DFT results

| compound | case | method | remark | initial-state chemical shift of the Ga 1s binding energy from its mean in the defect-free film [eV] | change in the atom's initial-state Ga 1s binding energy on introducing the defect [eV] |
|---|---|---|---|---|---|
| amorphous InGaZnO4 quenched at 270 K/ps | Ga atom (bonded to 5 O; to 4 O without the defect; 2.56 Å from the defect) at interstitial H (charge -1; as a hydroxyl; nearest metals Ga at 2.5 Å, Ga at 2.6 Å, Zn at 2.6 Å, Ga at 2.8 Å and Zn at 2.9 Å) | DFT (r2SCAN) | not checked against measurements; a learned potential made the glass; it may ionize in a larger cell; metals trap two of the electrons, and in HSE06 such forms are almost never as stable as charge +1; without the cell's charged background, about 0.2 eV higher per unit of positive charge; with the core hole its sign may differ | 0.20 | 0.43 |